Calculated properties

| Crystal | Space group | Case | Theory | Work function [eV] |
|---|---|---|---|---|
| SrAl2As2 | P63/mmc | (10-10) surface | r2SCAN | 3.44 |
| AgNbSe3 | Pnma, #62 | (001) surface plane | r²SCAN+rVV10 | 5.23 |
| ordered MnGe0.5Si0.5 | P21, #4 | (10-2) surface plane | r2SCAN | 4.38 |
| BPt2 | P63/mmc, #194 | (20-21) surface plane | r2SCAN | 5.35 |
| OSeTi | I4/m, #87 | (130) surface plane | r²SCAN+rVV10 | 5.44 |
| TaTe4Ti | P2/m, #10 | (001) surface plane | r²SCAN+D4 | 4.67 |
| AuCu3-type In3Y | Pm-3m, #221 | (110) surface plane | r2SCAN | 3.94 |
| Sn4Tl | R-3m, #166 | (01-12) surface plane | r2SCAN | 3.94 |